Calculated properties

MnI2 (space group P-3m1), at 300 K | r2SCAN+U+rVV10 | median free path of the heat carriers 12 nm | median phonon group velocity (heat-carrying modes) 1.6 km/s | median relaxation time τ of the heat carriers 6.2 ps
Mg2MnO4 (space group Cmmm), at 600 K | r2SCAN+U | median free path of the heat carriers 10 nm | median phonon group velocity (heat-carrying modes) 4.6 km/s | median relaxation time τ of the heat carriers 2.1 ps
Mo5Ge3 (space group I4/mcm), at 300 K | r²SCAN | median free path of the heat carriers 27 nm | median phonon group velocity (heat-carrying modes) 2.9 km/s | median relaxation time τ of the heat carriers 8.8 ps
IrO2F (space group Cc), at 600 K | r²SCAN | median free path of the heat carriers 26 nm | median phonon group velocity (heat-carrying modes) 3.3 km/s | median relaxation time τ of the heat carriers 7.4 ps